Calculations on silicon on the phosphorus site in In$_{3}$AgP$_{2}$Te$_{2}$ [P-4m2] (1 out of 8) with mBEEF yield an energy of substitution of 1.28 eV.
With HSE06, we obtain for a neutral hafnium antisite on the titanium site in InTiHfN [P-3m1] (32-atom cell, chemical potentials of the pure elements) (remark: doubtful: it includes the strain energy of another functional's geometry) a defect formation energy of 0.22 eV.
Calculations on the neutral carbon vacancy (next to 1 Ta and 5 Ti) in Ta$_{3}$Ti$_{5}$C$_{4}$ [Cm] (24-atom cell, chemical potentials of the pure elements) with r2SCAN yield a defect formation energy of 2.98 eV.
With HISS+SOC, we obtain for AgNaF$_{2}$(100) [R-3m] (13.6 Å thin film) a theoretical band gap of 4.23 eV.
Calculations on a neutral manganese interstitial in MnCaOS [Cmc2$_{1}$] (32 atoms/cell) with HSE06 (remark: not the ground state) yield a maximum host-atom displacement of 1.367 Å.
Calculations on SnK$_{2}$SeTe [P2$_{1}$/m] with PBEsol yield an enthalpy of formation of -0.82 eV/atom.
Calculations on Nb substituting for Si in Y5Si3 [P63/mcm] (1 in 12) with r2SCAN yield a lattice parameter along the a axis of 8.462 Å, a c-axis lattice parameter of 6.397 Å, an average bond length at the dopant site (11 nearest neighbors) of 3.157 Å and a volume change per atom of 0.424 %.
Calculations on the neutral oxygen vacancy (site 3 of 3) in MnLi$_{2}$TeO$_{6}$ [C2] (30 atoms/cell) with r²SCAN+rVV10 yield a cell spin magnetic moment of 9 Bohr magnetons and a maximum local spin moment of 2.613 Bohr magnetons.